Simulation summary

| crystal | symmetry | system | theory | result |
|---|---|---|---|---|
| Li4W2Mn3H18 | Imm2 | (101) surface, no spin | r2SCAN | surface energy 0.57 J/m2 |
| monoclinic Ca1 Ir1 O4 | P2/c, #13 | - | HSE06 | computed least direct gap 2.17 eV; density 6.36 g/cm³; energy above competing phases 59 meV/atom |